DFT results

ZrTe2/1L-InSe | r2SCAN+rVV10 with HSE06 band edges (remark: this method failed a lab check: a barrier's change between two contacts, against spectra) | electron barrier 0.959 eV | hole barrier 1.45 eV
Ta2N(10-10)/GeAsSe(001) | r2SCAN+rVV10 with HSE06 band edges (remark: this method failed a lab check: a barrier's change between two metals on one substrate) | electron barrier 1.18 eV | hole barrier 1.10 eV
Fm-3m HfN(100) on Pm-3m LaAlO3(110) | r2SCAN+rVV10 with HSE06 band edges (remark: this method failed a lab check: a barrier's change between two metals on one substrate) | electron barrier 0.230 eV | hole barrier 4.64 eV
Tm/InAs(110) interface | r2SCAN with HSE06 band edges (remark: this method failed a lab check: a barrier's change between two contacts on one III–V crystal; this method failed a lab check: a barrier's change between two nitrides or other such compounds on Si or Ge; 4f levels left out) | electron barrier -0.462 eV | hole barrier 0.711 eV
Ca(111)/rhombohedral InSe(0001) | r2SCAN+rVV10 with HSE06 band edges (remark: this method failed a lab check: a barrier's change between two metals on one substrate) | electron barrier 0.960 eV | hole barrier 0.164 eV
TiC(100)/hexagonal CdS(10-10) | r2SCAN+rVV10 with HSE06 band edges (remark: this method failed a lab check: a barrier's change between two metals on one substrate) | electron barrier 0.942 eV | hole barrier 1.25 eV
Nb3Pt(110)/TiO2(101) [I4_1/amd] | r2SCAN+rVV10 with HSE06 band edges (remark: this method failed a lab check: a barrier's change between two metals on one substrate) | electron barrier 0.158 eV | hole barrier 3.43 eV
Mo5Si3(100)/NiTiO3(10-11) | r2SCAN+rVV10 with HSE06 band edges (remark: this method failed a lab check: a barrier's change between two metals on one substrate) | electron barrier 0.739 eV | hole barrier 3.43 eV